Computed values

compound, symmetry, system, method, remark, result
polar orthorhombic HfO2 (space group 29) with cation-site Al at 6.25% and compensating O vacancies on 1.56% of the O sublattice, -, "(001) film at -1% biaxial strain, one quasi-random Hf30Al2O63 cell, single domain, axis 1 the long one and 3 along the polarization as counted from fluorite", r2SCAN+rVV10, not checked against measurements, piezoelectric tensor component e33 -1.01 C/m²; piezoelectric tensor component e31 -1.23 C/m²; piezoelectric tensor component e32 -1.47 C/m²; piezoelectric tensor component e15 -0.19 C/m²; piezoelectric tensor component e24 0.90 C/m²
gaseous Co(MeCp)2, -, name: bis(methylcyclopentadienyl)cobalt, ωB97X-D3(BJ), -, zero-point vibrational energy 6.113 eV
the gas-phase reaction Y(dmamp)3 → Y(dmamp)2 + dmamp, -, dmamp: 1-dimethylamino-2-methyl-2-propoxo, PBE0-D3(BJ), -, "initial-state Y-O bond length for the ligand that is lost 2.115 Å; initial-state Y-N bond length for the ligand that is lost 2.682 Å; total Wiberg-Mayer bond index to the leaving ligand 0.92; q_Bader(LG), reactant (LG = leaving group) -0.75 e; vertical bond dissociation energy, electronic energy only 565 kJ/mol"
dissociation of adsorbed MoH into adsorbed Mo and H on Si-terminated Mo5Si3(110), -, -, optB88-vdW//rev-vdW-DF2, this method puts whole depositions too far uphill, "surface reaction energy ΔE, each adsorbate in its own cell 0.06 eV"
O(2×2)/Ru(0001) surface with hcp-site O at 1/4 ML coverage, -, "surface O atom (bonded to 2 Ru, and to Ti of the adsorbate; 0.5 Å above the adsorbate-free surface's top heavy atom) beside intact adsorbed TiI4, coverage 0.99 per nm²", r2SCAN on r2SCAN+rVV10 geometries, "partly dissociated, with a bond stretched by over 18%; at best metastable, as a reacted form is lower; a bond of the surface opens", initial-state Bader charge of O (no core hole) -0.99 e; Bader charge of O with the core hole (hole charge included) -0.70 e
gaseous WO2Cl, -, -, PBE0-D3(BJ), -, "d(W-Cl), central atom to ligand 2.26 Å; d(W-O), central atom to ligand 1.692 Å; IAO partial charge of the central W atom 1.50 e; Q_Bader(W), central atom 2.32 e"
clean (100)-oriented TiN surface, -, "reaction [C4H9O3P]H* + MoO2Cl2 → [C4H9O3P]MoO2Cl* + HCl at a full inhibitor layer of butylphosphonic acid (bound by BuPO3H2 → PC4H10O3* + ½ H2; 5.6 per nm²), less one molecule per cell,, 1.78 nm² cell", optB88-vdW//r2SCAN+rVV10, not checked against measurements; the top may be a constrained point on the way into the layer, energy of the transition state with respect to the separated reactants -0.12 eV
amorphous In2O3, -, "In atom (neighbours O at 2.05, 2.14, 2.19, 2.20 and 2.54 Å; H at 1.86 Å; nearest metal In at 3.13 Å; 1.86 Å from the defect) at interstitial H (charge -1; as H on metal; nearest metals In at 1.9 Å, In at 1.9 Å, In at 2.7 Å, In at 2.7 Å and In at 3.4 Å)", r2SCAN meta-GGA, "such values missed their lab check, which had only other elements; a learned potential made the glass; usually not the lowest form at this charge; includes a lasting rearrangement of the glass; the sign means little, as η is near 1", ¹¹⁵In NQCC (C_Q) 221 MHz; asymmetry parameter η of the electric field gradient tensor 0.93
GaAu2Mg, #194, "(11-20) top surface, current in that plane and perpendicular to [1-100], single crystal with fully diffuse surfaces", r2SCAN + a Boltzmann size-effect model, not checked against measurements; its bulk resistivity comes from a calculation that missed its lab check, "ρ(295 K) of a square wire, w = h = 5 nm 61.2 micro-ohm cm; ρ(295 K) of a square wire, w = h = 10 nm 42.8 micro-ohm cm; ρ(295 K) of a square wire, w = h = 20 nm 31.9 micro-ohm cm"
pristine Al(111), -, "O atom (bonded to C) of intact adsorbed CO, coverage 0.91 per nm²", PBEsol ΔSCF on r2SCAN+rVV10 geometries, "its lab check passed, but had no case like this", O 1s XPS peak position on a Fermi-referenced binding-energy scale calibrated with one measured line 532.67 eV
Al3Hf, I4/mmm, "interstitial Cl, D022 structure", RPBE, not checked against measurements; a host atom left its site as it relaxed; may not be converged with the cell's size, "relative formation energy of Cl (most stable site = 0) under extreme Al-rich conditions, at which a native defect forms at no energy cost 1.75 eV; relative formation energy of Cl (most stable site = 0) under extreme Hf-rich conditions, at which a native defect forms at no energy cost 1.81 eV; formation energy relative to the most stable Cl site, at the midpoint of the chemical potential range 1.45 eV"
Nb (niobium), -, -, r2SCAN + SOC, not checked against measurements; the phonons aren't converged, ρ₀λ figure of merit in the constant-mean-free-path approximation 3.96 ×10⁻¹⁶ Ω m²